crystal, symmetry, system, method, remark, work function [eV]
Ti3Nb2Al2, R-3m, "(0001) surface, 20.0 Å film", GAM, -, 3.06
Ca2MgPd2, Immm, "(100) surface plane, 8.6 Å thick film", DFT-PBEsol, -, 3.29
NiPd4, I4/mmm, "(001) surface plane, 9.3 Å thick film", DFT-PBEsol, -, 5.20
L12 InPt3, Pm-3m, "(311) surface plane, 6.0 Å thick film", SG4, -, 4.82
MnNb8, I4/mmm, "(100) surface plane, 4.8 Å thick film", r²SCAN+rVV10, -, 3.76
In2Pd2RhSnY3, Amm2, "(010) surface plane, 6.6 Å thick film", HSE12s, -, 3.23
Ni7Pt3, Pmm2, "(110) surface plane, 8.4 Å thick film", HISS, "doubtful: the cells may be in different spin or electronic states, so their differences needn't come from the stated change", 4.71
Ga2Mg5Rh4, P-1, "(001) surface plane, 7.5 Å thick film", HISS, -, 3.86
GeMg2PtSr, I4mm, "(100) surface plane, 8.8 Å thick film", DFT-PBEsol, -, 3.51
Au4Mg3Y2, P-3m1, "(11-20) surface plane, 9.5 Å thick film", r²SCAN+SOC, -, 3.70
IrInO4, P21/c, "(001) surface, 7.8 Å film", DFT-PBEsol, doubtful: the smearing may have much effect on the result, 5.68
Al6CuLa2Si4, R-3m, "(10-11) surface plane, 7.2 Å thick film", DFT-HSE06, -, 3.51
Ag3Cu7, P4mm, "(110) surface plane, 3.9 Å thick film", DFT-HSE06, -, 4.52
Ag2BrCl3, Pm, "nanosheet, thickness 1 layer", r²SCAN+D3(BJ), doubtful, 7.06
Ba2P, Fd-3m, "(001) surface plane, 13.1 Å thick film", DFT-PBEsol, -, 2.32
Pt4V, I4/m, "(110) surface plane, 4.3 Å thick film", AM05, -, 5.16
AuInSb, P3m1, "(11-20) surface, 8.1 Å film", DFT-HSE06, doubtful, 4.49
C14 CeOs2, P63/mmc, "(10-10) surface, 13.8 Å film", DFT-PBEsol, -, 3.15
Y3ZnGa2, P4/mmm, "(110) surface, 5.0 Å film", DFT-r2SCAN, -, 3.25
La2Y3, R-3m, "(10-11) surface plane, 9.3 Å thick film", DFT-r2SCAN, -, 3.01
MoNiP, Pnma, "(010) surface plane, 10.9 Å thick film", DFT-HSE06, -, 4.65
ZrAu, P4/nmm, "(101) surface, 12.2 Å film", DFT-HSE06, -, 4.48
Al3Mn, P42/mnm, "(100) surface plane, 12.4 Å thick film", r²SCAN+rVV10, -, 3.82
NbTa2, I4/mmm, "(100) surface plane, 11.5 Å thick film", DFT-HSE06, -, 3.63
Ca2IrLa, Pnma, "(010) surface plane, 9.6 Å thick film", HSE12s, -, 2.61
IrSi3U, I4mm, "(100) surface plane, 4.1 Å thick film", PBEsol+SOC, -, 4.54
Co3Ag, P-6m2, "(11-20) surface, 3.9 Å film", DFT-r2SCAN, -, 4.23
Ta3Ni2, I4/mmm, "(110) surface, 8.9 Å film", DFT (LDA), -, 4.86
AgCa3Mg2, P4/mmm, "(110) surface plane, 5.2 Å thick film", MGGAC, doubtful, 2.71
LaNi4Si2, I4/mcm, "(101) surface plane, 7.7 Å thick film", OFR2, -, 3.53
AuCaGa, Imm2, "(100) surface plane, 4.5 Å thick film", DFT-r2SCAN, -, 3.48
Ca2Cu4Ga2La, C2/m, "(110) surface plane, 7.8 Å thick film", vdW-DF-C09, -, 2.74